Simulation summary

Crystal; Space group; System; Functional; Remark; Result
AlCl3 adsorbed on an α-cristobalite SiO2(101) slab carrying 4.9 OCH3 per nm²; -; molecular adsorption, coverage 0.61 nm⁻²; r²SCAN+rVV10; "not checked against measurements; at best metastable, as a reacted form is lower in r2SCAN+rVV10"; adsorption energy relative to ½ Al2Cl6 -0.92 eV
Zn grain boundary diffusion along the Σ9 (221)[1-10] symmetric tilt boundary in fcc Cu; -; -; r2SCAN; this method missed its lab check; "Zn_Cu–V_Cu pair migration barrier along [1-10] 0.43 eV; Zn_Cu–V_Cu pair migration barrier along [11-4] 0.46 eV; diffusion barrier of the Zn interstitial or interstitialcy along [1-10] 0.37 eV; diffusion barrier of the Zn interstitial or interstitialcy along [11-4] 0.51 eV"
disordered RuO2 layer on Ru(0001), with 3.8 OH per nm² (a model of ruthenium's native oxide) versus amorphous SiO2 with 4.1 OH per nm²; -; "initial uptake of tricarbonyl(trimethylenemethane)ruthenium after the inhibitor (dimethylamino)trimethylsilane (100 Pa; a full layer wherever it stays), at 10 Pa precursor"; transition-state theory on optB88-vdW//r²SCAN+rVV10 (no better than guessing on published processes); "r2SCAN+rVV10 missed its lab check on sticking probabilities; first steps on ideal surfaces, not a film's selectivity; one patch of a glass that a learned potential made; the limits are for a further step that takes 1 s or no time; the reference surface relaxed to a lower form; the slab has a lower form; this approach missed its lab check on selectivity; uptake on SiO2 is rough; uptake on oxidised Ru is rough"; "lower end of the estimated range of log10 of the oxidised Ru versus SiO2 uptake-rate ratio at 150 °C 9.0; lower end of the estimated range of log10 of the oxidised Ru versus SiO2 uptake-rate ratio at 250 °C 7.4; upper limit of the common logarithm of the ratio of the uptake rate on oxidized ruthenium to that on SiO2 at 150 °C 13.5; upper limit of the common logarithm of the ratio of the uptake rate on oxidized ruthenium to that on SiO2 at 250 °C 12.0"
the gas-phase reaction BiH2(iBu) → BiH + isobutane; -; -; r²SCAN-D4//PBE0-D3(BJ); "not checked against measurements; the products need a change of spin"; one-step enthalpy of the transition state relative to the reactants at 298 K 137.3 kJ/mol
the aqueous cleavage of the Ge-O bond of Ge(OH)2F-OGe(OH)3 (a cluster model of GeO2) by HF with H3O⁺; -; 3 further explicit waters, etchant at 1 mol/L, its parts already together, associative path; LC-ωPBE-D3(BJ)/SMD//B3LYP-D4; "this method missed its lab check; the change with temperature is unreliable"; log10 of the Eyring rate constant per bond (s⁻¹) at 80 °C and 1 M preassociated etchant 6.6
gas-phase ion-pair formation e⁻ + HCl → Cl⁻ + H⁺ + e⁻; -; -; B2GP-PLYP-D3(BJ)//ωB97X-D3(BJ); not checked against measurements; thermochemical threshold Eth(0 K) 14.32 eV
gaseous HfCl3; -; name: hafnium trichloride; ωB97M-V without VV10//ωB97X-D3(BJ); -; magnitude of the dipole moment 0.00 D
4H-SiC; P63mc; S on Si's site, on the quasi-cubic site of Si, net spin 0 μB at charge +2 and 1 μB at charge +1; HISS; "the same atoms are lower as another defect; this method missed its lab check"; "(2+/+) charge transition level above the VBM 2.33 eV; (2+/+) charge transition level below the CBM 1.35 eV"
molybdenum monocarbide; P-6m2; interstitial aluminum; optB86b-vdW on r²SCAN geometries; not checked against measurements; Al defect formation energy (reference: elemental bulk Al) 5.54 eV
a shorted capacitor of polar (Pca21) Hf0.5Zr0.5O2 (001) between Ta-ended TaN(111) electrodes; -; 8 cation planes thick, ordered alloy, rock-salt TaN strained to fit the film, abrupt single-domain model, polarization counted from cubic fluorite, at the interface that the polarization points toward; r²SCAN+rVV10; "not checked against measurements; an electrode reconstructed"; "areal number density of film O to electrode Ta contacts 10.1 per nm²; closest O(film)···Ta(electrode) contact 2.01 Å; interatomic distance averaged over O(film)···Ta(electrode) contacts 2.14 Å; areal number density of film Zr to electrode Ta contacts 15.1 per nm²; closest Zr(film)···Ta(electrode) contact 2.89 Å; interatomic distance averaged over Zr(film)···Ta(electrode) contacts 3.31 Å"
H-transfer step from adsorbed C2H6 to the Mo(321) surface, C2H6* → C2H5* + H*; -; -; optB88-vdW//rev-vdW-DF2; not checked against measurements; energy of reaction with all species adsorbed separately -0.85 eV
KAu4In2; I4/mcm; crystal structure from r2SCAN; LAK + Boltzmann transport with a constant relaxation time; "the same calculation in r2SCAN missed its lab check on Hall coefficients for a constant mean free path; so anisotropic that a polycrystal's value can lie far from the mean"; "initial slope dρ_H/dB of the ordinary Hall resistivity for B ∥ a at 295 K (negative if electron-like) -1.08 ×10⁻¹⁰ m³/C; RH (ordinary, B → 0, B ∥ c, T = 295 K, negative if electron-like) 10.6 ×10⁻¹⁰ m³/C; directional mean of the ordinary Hall coefficient for ωcτ ≪ 1 at 295 K (RH < 0 for electrons) 2.80 ×10⁻¹⁰ m³/C"
bare ruthenium(0001); -; "tetrakis(dimethylamido)hafnium adsorbed on a full inhibitor layer of (dimethylamino)trimethylsilane (bound by SiMe3(NMe2) → SiC5H14N* + ½ H2; 1.9 per nm²), simulation cell cross-section 1.57 nm²"; transition-state theory on r²SCAN+rVV10; "not checked against measurements; with estimated vibrations"; log10 k_des (k_des in s⁻¹) for desorption of the intact molecule at 150 °C 12.0
In; I4/mmm; body-centred tetragonal structure, in tension along [100], other stresses relaxed; r2SCAN; "this method missed its lab check; in r2SCAN the structure is unstable, or nearly so, even before it's strained; so low a stress is rough, and there may be a later peak; the functionals may not fail in the same way; earlier instabilities weren't tested"; ratio of theoretical strength to Young's modulus (σth/E) 0.012
dissociative electron ionisation of an isolated LaF3 molecule giving neutral LaF2, F⁺ and 2 outgoing electrons; -; -; ωB97M-V//ωB97X-D3(BJ); not checked against measurements; thermochemical threshold Eth(0 K) 24.17 eV
bare Ru(0001) against SiOCH (modelled by methylated amorphous SiO2 with 2.8 Si-CH3 and 1.4 OH per nm²); -; "initial uptake of tricarbonyl(trimethylenemethane)ruthenium after the inhibitor 1,2,4-triazole (100 Pa; a layer with a one-molecule gap in each cell wherever it stays), at 10 Pa precursor"; transition-state theory on rev-vdW-DF2//r²SCAN+rVV10 (no better than guessing on published processes); "this method missed its lab check on sticking probabilities; first steps on ideal surfaces, not a film's selectivity; one patch of a glass that a learned potential made; the slab may have a lower form; this approach missed its lab check on selectivity; uptake on Ru(0001) is rough; uptake on SiOCH may be too low"; lg of the substrate-to-substrate uptake rate ratio, Ru(0001) divided by SiOCH, T = 150 °C 11.3